Computed values

| compound | space group | theory | highest LO frequency of the IR-active modes [cm-1] | measured |
|---|---|---|---|---|
| C6H8N2NiO4S | Cmcm | r2SCAN+rVV10 and HSE06 | 3501 | - |
| MnRh2O4 | Fd-3m | r2SCAN+U and HSE06 | 635 | - |
| monoclinic K2SnCl6 | - | r2SCAN and r2SCAN+rVV10 | 334 | - |
| AgAlSeS | Cc | r2SCAN | 477 | - |
| TlCuThSe3 | Cmcm | r2SCAN and r2SCAN+rVV10 | 223 | - |
| Ba2CuTeO6 | P-1 | r2SCAN and HSE06 | 720 | - |
| Sr3Mn2TaO9 | P-3m1 | r2SCAN+U and HSE06 | 788 | - |
| YP5 | P21/m | r2SCAN | 484 | - |
| AlSbSe3 | Cmc21 | r2SCAN and r2SCAN+rVV10 | 438 | - |
| Cs2SiS3 | C2/m | r2SCAN and r2SCAN+rVV10 | 618 | - |
| rock-salt TlBr | Fm-3m | r2SCAN and r2SCAN+rVV10 | 115 | TlBr (Pm-3m): zone-centre LO phonon 101 cm⁻¹ (infrared reflectivity oscillator fit) |
| Ge(SeO3)2 | Pa-3 | r2SCAN | 857 | - |
| K2Pt(CN)6 | P-31m | r2SCAN | 2247 | - |
| alpha-Ga4GeO8 | - | r2SCAN | 812 | - |
| Ca2Pb | Pnma | r2SCAN | 190 | - |
| Bi2In4S9 | P-3c1 | r2SCAN | 313 | - |